formula; case; theory; remark; result
free-standing ZrO2 slab (parent phase: polar orthorhombic Pca21, orientation: (011), cation layers: 8); polar axis c, 1×2 cell, with 1 × (F⁻ added on the positive face and O replaced by F on the negative face) per 76 Å² cell; r2SCAN+rVV10; "not checked against measurements; it may have no barrier to the lower form; only metastable"; "mean bond length of F bound to 1 cation (at the polarization's negative face) 1.92 Å; mean Bader charge of F bound to 1 cation (at the polarization's negative face) -0.71 e; mean bond length of oxygen with 2 cation neighbours on the negatively polarised face 2.01 Å; mean QTAIM charge of O coordinated by 2 cations at the negative-polarization surface -1.29 e; mean bond length of oxygen with 3 cation neighbours on the negatively polarised face 2.12 Å; mean QTAIM charge of O coordinated by 3 cations at the negative-polarization surface -1.31 e"
isolated slab with 2 metal-atom layers built from bulk P21/c Hf0.5Zr0.5O2 in the (-111) orientation; Hf and Zr in alternate planes, with 4 × (O replaced by 2 F) on each face per 44 Å² cell; r2SCAN+rVV10; "not checked against measurements; it may have no barrier to the lower form; only metastable"; "mean bond length of F bound to 1 cation (at the face with the lower vacuum level) 1.88 Å; mean Bader charge of F bound to 1 cation (at the face with the lower vacuum level) -0.64 e; mean M–(μ_2-F) bond distance on the face with the lower vacuum energy level 2.16 Å; mean Bader (AIM) charge per F atom bonded to 2 cations at the face whose vacuum level lies lower -0.72 e; mean M–(μ_3-F) bond distance on the face with the lower vacuum energy level 2.22 Å; mean Bader (AIM) charge per F atom bonded to 3 cations at the face whose vacuum level lies lower -0.77 e"
isolated slab with 5 metal-atom layers built from bulk P21/c HfO2 in the (-111) orientation; with 1 HF taken up on each face per 44 Å² cell; r2SCAN+rVV10; "not checked against measurements; sensitive to the arrangement of H"; "mean bond length of F bound to 1 cation (at the face with the higher vacuum level) 1.97 Å; mean Bader charge of F bound to 1 cation (at the face with the higher vacuum level) -0.74 e; average metal–oxygen bond distance for O bonded to 3 cations on the side with the higher vacuum level 2.12 Å; Bader charge averaged over O atoms bound to 3 cations on the face of higher vacuum level -1.32 e; average metal–oxygen bond distance for O bonded to 4 cations on the side with the higher vacuum level 2.17 Å; Bader charge averaged over O atoms bound to 4 cations on the face of higher vacuum level -1.35 e"
4-cation-layer rutile (P42/mnm) TiO2(110) slab in vacuum; 2×1 cell, with 4 HF taken up on each face per 38 Å² cell; r2SCAN+rVV10; not checked against measurements; "average bond length of surface F bonded to 1 cation 1.80 Å; average Bader charge of surface F bonded to 1 cation -0.64 e; mean surface M–(μ_2-F) bond distance 2.00 Å; average Bader charge of surface F_2c -0.72 e; avg. Bader charge of surface FH (no cation bonds) -0.04 e; mean surface M–(μ_3-O) bond distance 1.96 Å"